{"formula": "clean (10-10) surface of β-Si3N4", "case": "surface Si atom (bonded to 3 N, and to O of the adsorbate; 0.3 Å above the adsorbate-free surface's top heavy atom) beside intact adsorbed EtOH, coverage 0.76 per nm²", "xc": "r²SCAN ΔSCF on r²SCAN+rVV10 geometries", "remark": "its lab check passed, but had no case like this; a bond of the surface opens", "Si 2p3/2 BE (vs. E_vac of the adsorbate-free surface, one-point calibration to experiment) [eV]": 108.39, "E_B(Si 2p3/2) − E_B(substrate Si 2p3/2) [eV]": 1.00, "initial-state part of BE(Si 2p3/2) − BE(substrate Si 2p3/2) [eV]": 0.78, "ΔBE_final(Si 2p3/2) vs. substrate peak [eV]": 0.22}
{"formula": "3C-SiC", "sg": "F-43m", "case": "Au on Si's site, 3C polytype, charge -1, spin 1, about C3v symmetry, nucleus: C with 3 Si at 1.83 to 1.85 Å and 1 Au at 2.14 Å, 2.14 Å from the atom with the most spin, mean of 3 alike", "xc": "DD-PBE0 on HSE06 geometries", "remark": "the ground state is unsure", "A_iso(¹³C) [MHz]": 15.9, "¹³C anisotropic hyperfine parameter b (A∥ = a + 2b) [MHz]": 13.9, "atomic spin population (Voronoi partitioning) [electrons]": 0.314}
{"formula": "ZrHfO4", "sg": "No. 7", "case": "F(O)-F(O), polar orthorhombic phase, Hf and Zr in alternate (001) planes, charge -1, spin 1/2, on the O site with 1 Hf and 2 Zr at a mean 2.11 Å and the O site with 1 Hf and 2 Zr at a mean 2.11 Å, about C1 symmetry, nucleus: Zr with 5 O at 2.17 to 2.80 Å and 2 F at 2.20 to 2.32 Å, with the most spin", "xc": "PBEsol on HSE06 geometries", "remark": "not checked against measurements; this charge is never the stable one", "e²qQ/h (⁹¹Zr) [MHz]": -16.6}
{"formula": "amorphous In-Zn oxide (In:Zn = 5:1)", "case": "O atom (bonded to 4 In; 2.46 Å from the defect) at interstitial H (charge -1; as H on metal; nearest metals In at 1.8 Å, In at 2.3 Å, In at 2.5 Å, In at 3.1 Å and In at 3.1 Å)", "xc": "r²SCAN", "remark": "not checked against measurements; a learned potential made the glass; usually not the lowest form at this charge; includes a lasting rearrangement of the glass; without the cell's charged background, about 0.2 eV higher per unit of positive charge; with the core hole its sign may differ", "ΔE_B(O 1s, initial state) with respect to the pristine-film O average [eV]": -0.47, "initial-state O 1s core-level binding energy shift relative to the same atom in the defect-free structure [eV]": -0.21}
{"formula": "reaction Ru(CH3)Cp(CO)2* → Ru(cyclo[CCHCHCHCH])(CH3)(CO)2* + H* on Ru(0001) precovered with 1.9 (Cp) per nm²", "case": "1.59 nm² cell", "xc": "r²SCAN+rVV10//rev-vdW-DF2", "remark": "the same calculation in rev-vdW-DF2 missed its lab check on clean surfaces' barriers", "activation barrier relative to the adsorbed reactant [eV]": 0.28, "apparent activation energy relative to the gas-phase reactant [eV]": -3.09}
{"formula": "the gas-phase protolysis Pt(MeCp)(CH3)3 + PH3 → Pt(CH3)3(PH2) + MeCpH", "case": "MeCpH: 1-methylcyclopentadiene", "xc": "ωB97X-D3(BJ)", "remark": "a species has a lower, rearranged form", "r_Pt–P (new bond in product 1) [angstrom]": 2.21, "Mayer bond order between the newly bonded Pt and P atoms in the first product": 1.19, "net atomic charge of Pt in the first product by Hirshfeld partitioning [e]": 0.47}
{"formula": "lanthanum- and chlorine-doped TiO2 anatase (1 La in place of titanium and 1 Cl in place of oxygen in 16 formula units)", "case": "lowest arrangement found, stress-free, space group P1", "xc": "DD-PBE0 on r²SCAN+rVV10 geometries", "remark": "not checked against measurements", "computed energy gap [eV]": 3.77}
{"formula": "Al(111) (clean surface)", "case": "ordered monolayer of the thiol C12H23F3S (R-SH → RS* + ½ H2, R = 12,12,12-trifluorododecyl), 3.63 molecules per nm², 1 per cell", "xc": "rev-vdW-DF2", "remark": "not checked against measurements", "substrate workfunction (WF) before SAM deposition [eV]": 4.27}
{"formula": "F-43m phase of InP with Pb-for-In substitution at 6.25% of the In positions (doping level 1.2×10²¹ cm⁻³)", "case": "periodic array of neutral dopants, at the undoped r2SCAN+rVV10 lattice, no spin-orbit coupling", "xc": "TASK on r²SCAN geometries", "remark": "not checked against measurements; its carriers are neither clearly free nor bound", "computed mean energy of the minority-spin Pb s level in the gap (above the valence band edge) [eV]": 1.58, "computed bottom of the minority-spin Pb s level in the gap (above the valence band edge) [eV]": 1.32, "computed top of the minority-spin Pb s level in the gap (above the valence band edge) [eV]": 1.66, "filling of the minority-spin Pb s level in the gap [%]": 1, "share on Pb of the minority-spin Pb s level in the gap [%]": 28}
{"formula": "clean Cu(111) surface after addition of 4.6 N/nm²", "case": "recoil ejection of N from the surface, kick along the outward normal to the N atom, which has 4 N-Cu bonds to the surface and lies 0.03 Å below the highest atom, 0.66 nm² cell at 0 K", "xc": "r²SCAN+rVV10 on r²SCAN geometries", "remark": "the same calculation in r2SCAN missed its lab check on differences between elements' cohesive energies", "vertical dissociation energy for removing a neutral nitrogen atom at fixed geometry [eV]": 4.95}
{"formula": "gaseous CH2Br2", "case": "name: dibromomethane", "xc": "binary-encounter-Bethe (BEB) theory on G0W0 levels//ωB97X-D3(BJ)", "remark": "not checked against measurements", "12 eV total electron ionisation (EI) cross-section [Å²]": 0.605, "15 eV total electron ionisation (EI) cross-section [Å²]": 2.30, "20 eV total electron ionisation (EI) cross-section [Å²]": 5.08, "30 eV total electron ionisation (EI) cross-section [Å²]": 8.58, "50 eV total electron ionisation (EI) cross-section [Å²]": 11.0, "70 eV total electron ionisation (EI) cross-section [Å²]": 11.2}
{"formula": "clean c-TaN(100) with a distorted structure", "case": "surface Ta atom (bonded to 5 N, and to Cl of the adsorbate; 0.7 Å below the adsorbate-free surface's top heavy atom; one of 2 alike) beside intact adsorbed WCl5, coverage 0.65 per nm²", "xc": "PBEsol ΔSCF on r²SCAN+rVV10 geometries", "remark": "its lab check passed, but had no case like this; the thin slab distorts; the surface is metastable, as it has a lower form; the slab is probably too thin, so it may be 0.4 eV off", "E_B(Ta 4f7/2) − E_B(substrate Ta 4f7/2) [eV]": -0.04}
{"formula": "hydroxylated monoclinic ZrO2 (001) surface with 7.5 bridging OH/nm², after uptake of 5.6 HF/nm²", "case": "1.07 nm² cell", "xc": "r²SCAN+rVV10", "remark": "a lower structure may exist; a rebuilt layer, which a real surface needn't reach", "N_broken (back bonds, per cell)": 2}
{"formula": "HfO2/SiO2 on Si(110)", "case": "O atom (bonded to 1 H at 0.96 Å and 2 Hf at 2.00 to 2.33 Å; bonded to the added H; 2.9 Å into the amorphous HfO2 from the SiO2/HfO2 interface nearest the channel's lower face) at interstitial H (charge +1; 2.4 Å into the amorphous HfO2 from the SiO2/HfO2 interface nearest the channel's lower face) in a stack", "xc": "r²SCAN ΔSCF on HSE06 geometries", "remark": "atoms' shifts narrowly missed their lab check; one small model of the interface; includes this model's interface dipole", "O 1s core-level shift relative to the mean binding energy inside the defect-free amorphous SiO2 on the channel's upper face [eV]": -0.29}
{"formula": "a-In-Ga-O (cation ratio In:Ga = 1:1)", "case": "Ga atom (bonded to 4 O; to 5 O without the defect; 2.39 Å from the defect) at an O vacancy (charge 0; the missing O was bonded to 3 Ga; nearest metals Ga at 1.5 Å, Ga at 1.6 Å, Ga at 2.4 Å, In at 3.4 Å and Ga at 3.4 Å)", "xc": "HSE06 on r²SCAN geometries", "remark": "such values missed their lab check; a learned potential made the glass", "C_Q (e²qQ/h) of ⁷¹Ga [MHz]": 18.9}
{"formula": "F-43m phase of InP with B-for-In substitution at 6.25% of the In positions (doping level 1.2×10²¹ cm⁻³)", "case": "periodic array of neutral dopants, at the undoped r2SCAN+rVV10 lattice, no spin-orbit coupling", "xc": "LAK on r²SCAN geometries", "remark": "not checked against measurements", "doping-induced valence band edge shift (aligned at the host cores) [eV]": 0.007, "remaining spectral weight at the top of the valence band [%]": 91, "B character of the VBM [%]": 0.7, "ΔE_C on doping (host-core aligned) [eV]": -0.275, "Bloch character retained by the conduction band edge [%]": 90, "B character of the CBM [%]": 3.8}
{"formula": "zinc-blende GaP", "sg": "No. 216", "case": "Ru(Ga) center, charge -1, spin 1, about C3v symmetry, nucleus: P with 4 Ga at 2.36 to 2.38 Å, 5.98 Å from the atom with the most spin, mean of 3 alike", "xc": "PBEsol on HSE06 geometries", "remark": "the ground state is unsure; the isotropic part lacks core polarization; in a test radical the isotropic part was over 25% off the all-electron value", "³¹P Fermi contact hyperfine constant [MHz]": 19.7, "axial hyperfine parameter b of phosphorus-31 (with A∥ = a + 2b) [MHz]": 1.35}
{"formula": "supported Bi_2 cluster on hydroxylated α-Al2O3(0001) at a bridging-OH density of 15.3 nm⁻²", "case": "lowest form found, unreacted with the surface", "xc": "rev-vdW-DF2", "remark": "the same calculation in r2SCAN+rVV10 missed its lab check; the flat form isn't level", "E_b = [n E_adatom/slab − E_cluster/slab − (n − 1) E_slab]/n [eV]": 1.24, "detachment energy of one atom to an isolated adatom [eV]": 2.48, "average energy per atom needed to remove all atoms of the cluster from the surface to vacuum as free atoms [eV]": 1.76}
{"formula": "zinc-blende ZnS", "sg": "No. 216", "case": "Co(Zn) center", "xc": "r²SCAN with HSE06 band edges", "remark": "a further charge may be stable; this method missed its lab check", "highest stable charge state [e]": 0.00, "lowest charge state that is stable [e]": -1}
{"formula": "wurtzite GaN", "sg": "P63mc", "case": "Be on Ga's site next to Be on Ga's site, charge -1, spin 1/2, about Cs symmetry, nucleus: N with 1 Be at 1.77 Å and 2 Ga at 1.94 Å, with the most spin", "xc": "DD-PBE0 on HSE06 geometries", "isotropic hyperfine parameter A_iso of ¹⁴N [MHz]": 24.9, "dipolar hyperfine coupling T of ¹⁴N (A∥ = A_iso + 2T) [MHz]": 36.6, "¹⁴N NQCC [MHz]": 4.66, "atomic spin population (Voronoi partitioning) [electrons]": 0.798}
{"formula": "wurtzite AlN", "sg": "P63mc", "case": "Li on Al's site next to Si on Al's site, charge 0, spin 1/2, about C1 symmetry, nucleus: Al with 4 N at 1.87 to 1.91 Å, 1.89 Å from the atom with the most spin, the lower in isotropic coupling's size of 2 such", "xc": "HSE", "remark": "the isotropic part lacks core polarization", "isotropic ²⁷Al HFCC [MHz]": -26.6, "b(²⁷Al) = (A_∥ − A_iso)/2 [MHz]": 0.95}
{"formula": "amorphous oxide with a metal composition of In:Ga:Zn = 5:1:6", "case": "Zn atom (bonded to 4 O; 3.99 Å from the defect) at interstitial H (charge -1; as H on metal; nearest metals Zn at 1.6 Å, Zn at 1.9 Å, In at 2.0 Å, Zn at 2.2 Å and In at 3.4 Å)", "xc": "r²SCAN", "remark": "such values missed their lab check; a learned potential made the glass; usually not the lowest form at this charge", "⁶⁷Zn quadrupole coupling constant (C_Q) [MHz]": -20.5, "asymmetry parameter η of the electric field gradient tensor": 0.86}
{"formula": "a-Ga-Zn-O (cation ratio Ga:Zn = 1:5)", "case": "Zn atom (bonded to 4 O; 3.53 Å from the defect) at an O vacancy holding one H (charge -1; as H on metal; the missing O was bonded to 4 Zn; nearest metals Zn at 1.9 Å, Zn at 2.0 Å, Zn at 2.1 Å, Zn at 2.2 Å and Zn at 3.4 Å)", "xc": "r²SCAN", "remark": "such values missed their lab check; a learned potential made the glass; it may ionize in a larger cell; metals trap two of the electrons, and in HSE06 such forms are almost never as stable as charge +1", "⁶⁷Zn quadrupole coupling constant (C_Q) [MHz]": 9.9, "asymmetry parameter η of the electric field gradient tensor": 0.70}
{"formula": "rhombohedral Bi2Se3", "sg": "R-3m", "case": "In on Bi's site", "xc": "HSE", "distance between In and its nearest neighbor Se in the 0 charge state [angstrom]": 2.72, "off-centre displacement of the In atom at charge 0 [angstrom]": 0.09}